First-principles data

crystal & space group & theory & result \\
\hline
orthorhombic Ba-Sr-Mg compound Ba$_6$SrMg$_5$ & Immm, #71 & r²SCAN & colour CIELAB (L*) 75; colour CIELAB (a*) 3; colour CIELAB (b*) 2; colour CIELAB (C*) 4 \\
Cs2Cd2Po2S & C2/m & r2SCAN shifted to the HSE06 gap+SOC & refractive index at long wavelengths 2.56; electronic permittivity 6.55; refractive index at 589 nm 2.94; birefringence at long wavelengths 0.235; birefringence at 589 nm 0.476; onset of direct absorption at 1 per μm 1.42 eV \\
orthorhombic Ba-Ag-Au compound Ba$_3$Ag$_9$Au$_2$ & Immm, #71 & r²SCAN & computed band gap with spin-orbit coupling 0.00 eV \\
monoclinic niobium sulfide (NbS$_4$) & C2/c, #15 & HSE06 & computed least direct gap 1.67 eV; computed band gap with spin-orbit coupling 1.60 eV \\
tetragonal nickel palladium sulfide (NiPd$_3$S$_4$) & P4$_2$/m, #84 & r²SCAN & gap slope with pressure 10.1 meV/GPa; computed gap slope with log volume -1.27 eV; computed least direct gap slope with log volume -2.53 eV; hydrostatic bulk modulus 125 GPa \\
cubic Sr$_3$SbI$_3$ & Pm-3m, #221 & r2SCAN+SOC & valence split off energy 0.50 eV; valence spin splitting 0.00 meV; valence spin splitting coefficient α 0.00 eV Å; conduction split off energy 0.002 eV; conduction spin splitting 0.00 meV \\
defect chalcopyrite manganese gallium selenide & - & r²SCAN & electrons per atom (filled shells, Mn 3d) 5.3; band centre from the valence band top (filled shells, Mn 3d) -2.62 eV; electrons per atom (filled shells, Ga 4s) 1.0; band centre from the valence band top (filled shells, Ga 4s) -7.11 eV; electrons per atom (filled shells, Ga 4p) 1.7; electrons per atom (filled shells, Se 4p) 4.6 \\
rhombohedral Ba-Sr-Cu-Al compound BaSrCuAl & R3m, #160 & r2SCAN+rVV10 & plasma frequency 2.75 eV; rms Fermi velocity 3.20 ×10⁵ m/s; resistivity times mean free path 26.5 ×10⁻¹⁶ Ω m²; lowest plasma frequency 1.84 eV; highest plasma frequency 3.11 eV; resistivity times mean free path along best axis 21.5 ×10⁻¹⁶ Ω m² \\
orthorhombic vanadium gallium arsenide (V$_{12}$GaAs$_3$) & Pmmm, #47 & r²SCAN & formation energy -0.45 eV/atom \\
Na3SnSi3O9F & C2/m & r²SCAN & formation energy -2.68 eV/atom \\
triclinic C$_{26}$H$_{22}$N$_6$ & P-1, #2 & r2SCAN+SOC & valence spin splitting 0.00 meV; valence spin splitting coefficient α 0.00 eV Å; conduction spin splitting 0.00 meV; conduction spin splitting coefficient α 0.00 eV Å \\
MgAgAu6 & P-6m2 & r²SCAN & computed band gap with spin-orbit coupling 0.00 eV \\
ZrZn2Ga & P4/mmm & r²SCAN & interband ε2 (3 eV) 20; interband ε2 (5 eV) 13 \\
orthorhombic strontium erbium oxide (SrEr$_2$O$_4$) & Pnma, #62 & r²SCAN & electron mass (along b) 0.50 m_e; electron mass (along c) 0.81 m_e; electron mass (along a) 1.2 m_e \\
tetragonal barium tungsten sulfide (BaWS$_4$) & I4$_1$/a, #88 & r2SCAN+rVV10 & distance to the next valence band 0.00 eV \\
monoclinic V(BF$_4$)F & C2/c, #15 & r2SCAN+U & hole mass (along c) 27 m_e \\